Compound, Case, Functional, Remark, Result
amorphous In-Ga-O with In:Ga = 1:5, "Ga atom (bonded to 4 O; to 5 O without the defect; 3.37 Å from the defect) at an O vacancy (charge +2; the missing O was bonded to 3 Ga; nearest metals Ga at 2.1 Å, Ga at 2.5 Å, Ga at 2.8 Å, Ga at 3.1 Å and Ga at 3.2 Å)", HSE06 on r2SCAN geometries, "such values missed their lab check; a learned potential made the glass; the sign means little, as η is near 1", quadrupole coupling C_Q of ⁷¹Ga -18.5 MHz
amorphous Ga-Zn oxide (Ga:Zn = 5:1), "Ga atom (bonded to 4 O; 2.52 Å from the defect) at an O vacancy with one H 2.8 Å away (charge -1; as H on metal; the missing O was bonded to 3 Ga; the metals nearest to the vacant site are Ga at 1.5 Å, Ga at 1.6 Å, Ga at 2.3 Å, Ga at 2.9 Å and Ga at 3.1 Å)", HSE06 on r2SCAN geometries, such values missed their lab check; a learned potential made the glass; metals trap two of the electrons, quadrupole coupling C_Q of ⁷¹Ga -11.8 MHz
amorphous Ga-Zn oxide (Ga:Zn = 1:1), "Ga atom (bonded to 4 O at 1.81 to 1.87 Å) (the 2nd highest in coupling of 3 such), defect-free, quenched sample 8", r2SCAN with semicore states, such values missed their lab check; a learned potential made the glass, quadrupole coupling C_Q of ⁷¹Ga 11.3 MHz
amorphous form of Ga2O3, "Ga atom (with a share of the trapped electrons; neighbours O at 1.85, 1.88 and 1.92 Å; nearest metal Ga at 2.42 Å; 2.95 Å from the defect) at interstitial H (charge -1; as a hydroxyl; nearest metals Ga at 2.4 Å, Ga at 2.5 Å, Ga at 2.8 Å, Ga at 3.0 Å and Ga at 3.0 Å)", LAK on r2SCAN geometries, "such values missed their lab check; a learned potential made the glass; metals trap two of the electrons; includes a lasting rearrangement of the glass; the sign means little, as η is near 1", quadrupole coupling C_Q of ⁷¹Ga -22.1 MHz; field-gradient asymmetry η 0.89
amorphous form of InGaZnO4, "Ga atom (bonded to 4 O; 3.25 Å from the defect) at an O vacancy holding one H (charge -1; as H on metal; the missing O was bonded to 2 In, 1 Ga and 1 Zn; nearest metals In at 1.8 Å, Zn at 1.9 Å, Ga at 2.3 Å, In at 2.6 Å and Zn at 3.0 Å)", LAK on r2SCAN geometries, "such values missed their lab check; a learned potential made the glass; it may ionize in a larger cell; metals trap two of the electrons, and in HSE06 such forms are almost never as stable as charge +1", quadrupole coupling C_Q of ⁷¹Ga 19.7 MHz
amorphous Ga-Zn-O with Ga:Zn = 2:1, "Ga atom (bonded to 4 O; 3.91 Å from the defect) at interstitial H (charge -1; as a hydroxyl; nearest metals Ga at 2.4 Å, Zn at 2.4 Å, Zn at 2.5 Å, Ga at 3.0 Å and Ga at 3.4 Å)", HSE06 on r2SCAN geometries, such values missed their lab check; a learned potential made the glass; metals trap two of the electrons; includes a lasting rearrangement of the glass, quadrupole coupling C_Q of ⁷¹Ga -14.0 MHz
amorphous In-Ga-O with In:Ga = 1:2, "Ga atom (bonded to 4 O; 3.03 Å from the defect) at interstitial H (charge -1; as a hydroxyl; nearest metals Ga at 2.5 Å, In at 2.7 Å, Ga at 2.8 Å, Ga at 3.0 Å and In at 3.1 Å)", HSE06 on r2SCAN geometries, "such values missed their lab check; a learned potential made the glass; metals trap two of the electrons, and in HSE06 such forms are almost never as stable as charge +1", quadrupole coupling C_Q of ⁷¹Ga 14.2 MHz
amorphous In-Ga-Zn oxide (In:Ga:Zn = 1:4:1), "Ga atom (bonded to 4 O at 1.80 to 1.87 Å), defect-free, quenched sample 7", LAK on r2SCAN geometries, such values missed their lab check; a learned potential made the glass, quadrupole coupling C_Q of ⁷¹Ga -18.2 MHz
amorphous In-Ga-Zn oxide (In:Ga:Zn = 2:3:1), "Ga atom (bonded to 4 O; 3.60 Å from the defect) at an O vacancy (charge 0; the missing O was bonded to 1 In and 2 Ga; nearest metals Ga at 1.6 Å, In at 1.7 Å, Ga at 2.8 Å, Ga at 3.2 Å and Ga at 3.6 Å)", r2SCAN, such values missed their lab check; a learned potential made the glass; includes a lasting rearrangement of the glass, quadrupole coupling C_Q of ⁷¹Ga -15.4 MHz; field-gradient asymmetry η 0.64
amorphous In-Ga-O with In:Ga = 2:1, "Ga atom (bonded to 6 O at 1.91 to 2.08 Å), melt-quench model no. 5, without defects", LAK on r2SCAN geometries, such values missed their lab check; a learned potential made the glass, quadrupole coupling C_Q of ⁷¹Ga 12.4 MHz
amorphous In-Ga-Zn-O (In:Ga:Zn = 1:2:1), "Ga atom (bonded to 4 O at 1.84 to 1.87 Å) (the higher in coupling of 2 such), melt-quench model no. 7, without defects", r2SCAN with semicore states, such values missed their lab check; a learned potential made the glass, quadrupole coupling C_Q of ⁷¹Ga 12.2 MHz
amorphous In-Ga-Zn-O (In:Ga:Zn = 3:2:1), "Ga atom (bonded to 4 O; 2.77 Å from the defect) at interstitial H (charge -1; as a hydroxyl; nearest metals In at 2.6 Å, Zn at 2.6 Å, In at 2.7 Å, Ga at 2.8 Å and Ga at 3.0 Å)", HSE06 on r2SCAN geometries, "such values missed their lab check; a learned potential made the glass; it may ionize in a larger cell; metals trap two of the electrons, and in HSE06 such forms are almost never as stable as charge +1", quadrupole coupling C_Q of ⁷¹Ga -18.1 MHz